C₄H₁₂F₄O₂Se₂Sn₂ [P1̄], external pressure of 1.5 GPa
functional: r²SCAN+D3(BJ)
electron band mass: 1.31 m0

C4H10S [P1]
functional: r²SCAN+D3(BJ)
electron band mass: 1.01 m0

M'-YTaO4 [P2/c], +3.6% shear strain between [010] and [001]
functional: optB88-vdW
electron band mass: 1.73 m0

GaNaO₄Pb₂ [I4̄2m]
functional: HSE06
electron band mass: 0.54 m0

CSe₂ [Cmce]
functional: rVV10
electron band mass: 1.02 m0

BrCs₂I₃ [C2/m]
functional: PBEsol+D3(BJ)
remark: doubtful
electron band mass: 0.83 m0

GeS₂Se₂Sn [Cm], +1% isotropic strain within the (100) plane
functional: AK13
remark: doubtful
electron band mass: 0.60 m0

CdTe₂Zn [Pm]
functional: optPBE-vdW
electron band mass: 0.07 m0

Cs2InBr5 [P4/mmm]
functional: GGA-PBEsol
electron band mass: 0.47 m0

CMgN₂ [R3̄m], -1.5% biaxial strain in (112̄0), no Poisson relaxation
functional: GGA-PBEsol
remark: doubtful
electron band mass: 0.96 m0

CdCu₂S₃SeSi [Cm]
functional: GGA-PBEsol
electron band mass: 0.14 m0

Ba2AgSbO6 [I4/m], +2.4% uniaxial strain along [001], other dimensions held
functional: GGA-PBEsol
remark: doubtful
electron band mass: 1.85 m0

CdLi₂STe [P3m1], +3% isotropic strain within the (0001) plane
functional: GGA-PBEsol
electron band mass: 0.15 m0

Mg2ZrGeN4 [P2/m]
functional: r²SCAN
remark: doubtful
electron band mass: 0.49 m0

LaO₄Sb [I4₁/a]
functional: GGA-PBEsol
electron band mass: 0.45 m0

Pb5STe4 [R-3m], +2.25% biaxial strain in the (11-20) plane
functional: r²SCAN
electron band mass: 0.16 m0